A Zn atom (bonded to 4 O; 3.85 Å from the defect) at an O vacancy (charge +2; the missing O was bonded to 4 Zn; nearest metals Zn at 1.7 Å, Zn at 2.4 Å, Zn at 2.7 Å, Zn at 2.9 Å and In at 3.1 Å) in indium zinc oxide (amorphous, 1 In per 5 Zn) was studied in r2SCAN (remark: such values missed their lab check; a learned potential made the glass; includes a lasting rearrangement of the glass), where its ⁶⁷Zn NMR quadrupolar coupling parameter C_Q equals 29.8 MHz and its asymmetry parameter η of the electric field gradient tensor equals 0.18.
Within HSE06 on r2SCAN geometries, a Zn atom (bonded to 4 O at 1.96 to 2.06 Å) in amorphous In-Zn oxide (In:Zn = 2:1) (defect-free, quenched sample 6) (remark: such values missed their lab check; a learned potential made the glass) is found to have a ⁶⁷Zn NMR quadrupolar coupling parameter C_Q of -15.9 MHz.
A Zn atom (bonded to 5 O; to 4 O without the defect; 3.60 Å from the defect) at interstitial H (charge -1; as a hydroxyl; nearest metals Ga at 2.5 Å, Ga at 2.5 Å, Ga at 2.8 Å, In at 2.8 Å and In at 3.0 Å) in amorphous In-Ga-Zn oxide (In:Ga:Zn = 1:2:1) was studied in LAK on r2SCAN geometries (remark: such values missed their lab check; a learned potential made the glass; it may ionize in a larger cell; metals trap two of the electrons, and in HSE06 such forms are almost never as stable as charge +1; includes a lasting rearrangement of the glass), where its ⁶⁷Zn NMR quadrupolar coupling parameter C_Q equals 19.1 MHz.
A Zn atom (bonded to 4 O; 3.52 Å from the defect) at interstitial H (charge -1; as H on metal; nearest metals Zn at 1.6 Å, Zn at 1.7 Å, In at 3.0 Å, Zn at 3.0 Å and In at 3.1 Å) in indium zinc oxide (amorphous, 1 In per 3 Zn) was studied in HSE06 on r2SCAN geometries (remark: such values missed their lab check; a learned potential made the glass; the structure isn't a minimum in HSE06; usually not the lowest form at this charge; the sign means little, as η is near 1), where its ⁶⁷Zn NMR quadrupolar coupling parameter C_Q equals -26.6 MHz.
A Zn atom (bonded to 4 O; 3.41 Å from the defect) at an O vacancy holding two H (charge 0; as two H on metals; the missing O was bonded to 4 In; nearest metals In at 2.1 Å, In at 2.2 Å, In at 2.3 Å, In at 2.4 Å and Ga at 3.2 Å) in a-InGaZnO (In:Ga:Zn = 4:1:1) was studied in r2SCAN (remark: such values missed their lab check; a learned potential made the glass; the sign means little, as η is near 1), where its ⁶⁷Zn NMR quadrupolar coupling parameter C_Q equals 12.8 MHz and its asymmetry parameter η of the electric field gradient tensor equals 0.92.
Within r2SCAN, a Zn atom (bonded to 4 O; 3.90 Å from the defect) at interstitial H (charge +1; as a hydroxyl; nearest metals Zn at 2.4 Å, Zn at 2.5 Å, Zn at 2.6 Å, In at 2.7 Å and Zn at 3.0 Å) in indium zinc oxide (amorphous, 1 In per 2 Zn) (remark: such values missed their lab check; a learned potential made the glass) is found to have a ⁶⁷Zn NMR quadrupolar coupling parameter C_Q of 16.2 MHz and an asymmetry parameter η of the electric field gradient tensor of 0.37.
A Zn atom (neighbours O at 1.88, 1.93, 2.04 and 2.09 Å; nearest metal Ga at 2.93 Å; 2.67 Å from the defect) at an O vacancy (charge +2; the missing O was bonded to 2 Ga and 1 Zn; nearest metals Ga at 2.0 Å, Ga at 2.3 Å, Ga at 2.6 Å, Zn at 2.7 Å and In at 3.4 Å) in a-InGaZnO (In:Ga:Zn = 1:4:1) was studied in HSE06 on r2SCAN geometries (remark: such values missed their lab check; a learned potential made the glass; includes a lasting rearrangement of the glass), where its ⁶⁷Zn NMR quadrupolar coupling parameter C_Q equals 27.7 MHz and its asymmetry parameter η of the electric field gradient tensor equals 0.85.
A Zn atom (bonded to 3 O; to 4 O without the defect; 2.02 Å from the defect) at an O vacancy (charge 0; the missing O was bonded to 4 Zn; nearest metals Zn at 1.6 Å, Zn at 1.7 Å, Zn at 1.7 Å, Zn at 2.0 Å and Zn at 3.1 Å) in gallium zinc oxide (amorphous, 1 Ga per 5 Zn) was studied in r2SCAN (remark: such values missed their lab check; a learned potential made the glass), where its ⁶⁷Zn NMR quadrupolar coupling parameter C_Q equals 37.9 MHz and its asymmetry parameter η of the electric field gradient tensor equals 0.33.
A Zn atom (bonded to 4 O; 3.32 Å from the defect) at an O vacancy holding one H (charge -1; as H on metal; the missing O was bonded to 3 Ga; nearest metals Ga at 1.5 Å, Ga at 1.9 Å, Ga at 2.0 Å, Zn at 2.5 Å and Zn at 3.4 Å) in gallium zinc oxide (amorphous, 1 Ga per 2 Zn) was studied in r2SCAN (remark: such values missed their lab check; a learned potential made the glass; it may ionize in a larger cell; metals trap two of the electrons, and in HSE06 such forms are almost never as stable as charge +1), where its ⁶⁷Zn NMR quadrupolar coupling parameter C_Q equals 17.3 MHz and its asymmetry parameter η of the electric field gradient tensor equals 0.42.
Within LAK on r2SCAN geometries, a Zn atom (bonded to 4 O; 3.35 Å from the defect) at interstitial H (charge -1; as a hydroxyl; nearest metals Ga at 2.4 Å, Zn at 2.7 Å, Ga at 2.8 Å, Ga at 3.0 Å and Ga at 3.0 Å) in gallium zinc oxide (amorphous, 2 Ga per 1 Zn) (remark: such values missed their lab check; a learned potential made the glass; metals trap two of the electrons; the sign means little, as η is near 1) is found to have a ⁶⁷Zn NMR quadrupolar coupling parameter C_Q of 16.7 MHz.
Within r2SCAN, a Zn atom (neighbours O at 1.90, 1.95, 1.99 and 2.09 Å; nearest metal Zn at 2.89 Å; 2.65 Å from the defect) at interstitial H (charge +1; as a hydroxyl; nearest metals Zn at 2.5 Å, Zn at 2.5 Å, Zn at 2.5 Å, Zn at 2.6 Å and Zn at 2.8 Å) in a-InGaZnO (In:Ga:Zn = 5:1:6) (remark: such values missed their lab check; a learned potential made the glass; includes a lasting rearrangement of the glass) is found to have a ⁶⁷Zn NMR quadrupolar coupling parameter C_Q of 22.5 MHz and an asymmetry parameter η of the electric field gradient tensor of 0.63.
A Zn atom (bonded to 4 O; 3.49 Å from the defect) at an O vacancy with one H 2.5 Å away (charge -1; as H on metal; the missing O was bonded to 1 Ga and 2 Zn; the metals nearest to the vacant site are Ga at 1.6 Å, Zn at 1.7 Å, Zn at 2.2 Å, Ga at 2.9 Å and Ga at 3.3 Å) in gallium zinc oxide (amorphous, 1 Ga per 1 Zn) was studied in HSE06 on r2SCAN geometries (remark: such values missed their lab check; a learned potential made the glass; metals trap two of the electrons), where its ⁶⁷Zn NMR quadrupolar coupling parameter C_Q equals 23.9 MHz.